Calculated properties

We ran r2SCAN meta-GGA on the La-Ag-Ga compound LaAg$_4$Ga$_8$ (space group I4/mmm) and found that its average Bader charge of La is 1.44 e, its average Bader charge of Ag is -0.34 e and its average Bader charge of Ga is -0.01 e. When the sodium copper rhodium fluoride NaCuRhF$_6$ (space group P4$_2$nm) is calculated with r2SCAN meta-GGA, the formation energy from the elements is -2.08 eV per atom. We ran r2SCAN meta-GGA on the La-Y compound La$_2$Y (space group Immm) and found that its average Bader charge of La is -0.11 e and its average Bader charge of Y is 0.22 e. We ran r2SCAN meta-GGA on the Sc-Mg-Pd compound Sc$_2$MgPd$_3$ (space group P$\bar{3}$m1) and found that its average Bader charge of Sc is 1.61 e, its average Bader charge of Mg is 1.56 e and its average Bader charge of Pd is -1.59 e. When K5In3F14 (space group P4/mnc) is calculated with r2SCAN + SOC, the spin splitting ΔE$_{VB}$ is 0.00 meV, the linear-in-k valence-band spin-splitting parameter is 0.00 eV Å, the CB spin splitting is 0.00 meV and the spin-splitting parameter α of the conduction band is 0.00 eV Å. We ran r2SCAN meta-GGA on the La-Zn-Ga-Sn compound La$_2$Zn$_4$Ga$_3$Sn (space group P$\bar{4}$m2) and found that its Sn-5p N(E$_F$) per eV per Sn atom is 0.29. We ran r2SCAN+U on the manganese rhenium oxide Mn$_3$ReO$_6$ (space group P1) and found that its magnetic moment per atom is 0.10 μ_B/atom. When the Nb-Al-Sn compound Nb$_6$AlSn (space group Pm$\bar{3}$) is calculated with r2SCAN meta-GGA, the site-projected magnetic moment of Nb is 0.11 μB. We ran r2SCAN meta-GGA on the Sr-Ag-In compound SrAg$_4$In$_8$ (space group I4/mmm) and found that its formation energy from the elements is -0.17 eV per atom. When ordered Sr$_{1.5}$Ca$_{0.5}$ReN$_3$ (space group P$\bar{3}$m1) is calculated with r2SCAN meta-GGA, the conduction-band density-of-states effective mass is 3.1 m_e, the conduction-band effective DOS at 300 K is 1.4e+20 cm^-3, the CB1–CB2 separation is 0.00 eV, the hole effective mass is 1.8 m_e, the hole density-of-states effective mass is 1.7 m_e and the effective DOS N$_v$ (T = 300 K) is 5.7e+19 cm^-3. We ran r2SCAN meta-GGA on YAlO$_2$S (space group P4mm) and found that its electron effective mass in the ab plane is 0.69 m_e and its electron effective mass m$_e$* along the c direction is 0.34 m_e. We ran r2SCAN meta-GGA on the Ta-Nb-Pd compound TaNb$_6$Pd (space group Pm$\bar{3}$) and found that its DOS at E$_F$ is 1.50 per eV per atom.